Calculations on Ag1 Ga1 S1 Te1 (#9) with r2SCAN+rVV10 and r2SCAN (remark: signs depend on the cell's orientation) yield a piezoelectric strain coefficient (d31) of 1.6 pC/N, a piezoelectric strain coefficient (d32) of -1.7 pC/N, a piezoelectric strain coefficient (d33) of 0.8 pC/N and a piezoelectric strain coefficient (d35) of 5.0 pC/N.
Calculations on Al1 C2 Hf4 S1 (#187) with r2SCAN yield a highest phonon energy of 78 meV.
With r2SCAN + SOC, we obtain for Bi1 O3 Zn1 (#146) (remark: The undoped crystal's own electrons and holes change the coefficient by 10 μV/K or more up to 10¹⁸ per cm³ at 600 K and up to 10¹⁹ at 900 K, and the second set's often at heavier doping and lower temperature too. Those values, of which some even have their sign reversed, hang on the gap, and on giving electrons and holes the same relaxation time. r2SCAN usually makes a gap too narrow. HSE06 gives these bands a gap of 1.46 eV) a undoped Seebeck coefficient (a, 600 K) of -203 μV/K, a undoped Seebeck coefficient (a, 900 K) of -175 μV/K, a undoped Seebeck coefficient (c, 600 K) of -311 μV/K and a undoped Seebeck coefficient (c, 900 K) of -263 μV/K.
Calculations on Cs2 Pa1 Rb1 Se4 (#10) (at 300 kelvin) with r2SCAN+rVV10 yield a cubic forces at classical thermal displacements percent of harmonic of 23, a four phonon percent of heat carrying phonons scattering of 21 and a tunnelling percent of conductivity of 15.